Mo impurity in a Σ3 [1-10](112) symmetric tilt boundary of FCC Cu, substituted for Cu, areal solute concentration 1.6 atoms/nm² / r2SCAN / minimum Mo-Cu internuclear distance 2.56 Å / Bader charge qB of the Mo impurity 0.58 e / GB expansion along the plane normal, referenced to the clean GB 0.04 Å